Calculated properties

1. Ca1 Cu1 Sb1 [P6$_3$/mmc], 121Sb Mössbauer spectrum: r2SCAN meta-GGA Sb isomer shift δ (vs. InSb) 2.14 mm/s, eQV_zz(Sb) 2.18 mm/s, V$_{zz}$(Sb) -4.96 ×10²¹ V/m², EFG asymmetry (Sb) 0.00
2. K3NdHo2Te6 [C2/m]: r²SCAN+rVV10 first-neighbor distance r(Ho–Te) 3.08 Å, first-neighbor distance r(Nd–Te) 3.17 Å, first-neighbor distance r(K–Te) 3.43 Å
3. Ca2GdBiO6 [R3]: r2SCAN meta-GGA onset of opposite-spin states below the top of the valence band 0.22 eV, CBM offset between the two spin channels 0.08 eV
4. Ge1 Na2 S5 Zr1 [Cmc2$_1$]: r2SCAN meta-GGA Bader volume averaged over Na sites 9.9 Å³, Bader volume averaged over Zr sites 12.9 Å³, Bader volume averaged over Ge sites 13.2 Å³, Bader volume averaged over S sites 31.6 Å³
5. Mg8PdAu2 [C2/m]: r2SCAN meta-GGA shear modulus of elasticity 27.3 GPa, elastic modulus 71.4 GPa, Poisson ratio (ν) 0.31, density 5.44 g/cc, bulk modulus (K) 60.6 GPa, A^U 0.69
6. RaSr3Cl8 [I4/mmm]: r²SCAN+rVV10 V/N 29.7 Å³ per atom
7. Y2Pd5Cu2Zn [P4/mbm]: r2SCAN meta-GGA interband part of Im ε(ω) at a photon energy of 3 eV 10, interband part of Im ε(ω) at a photon energy of 5 eV 7.1
8. F6 Pd1 V1 [P$\bar{1}$]: r²SCAN+U C$_{44}$ 35.8 GPa, C$_{55}$ 44.5 GPa, C$_{66}$ 28.6 GPa, C$_{14}$ 16.1 GPa, C$_{15}$ -12.0 GPa, C$_{16}$ -0.7 GPa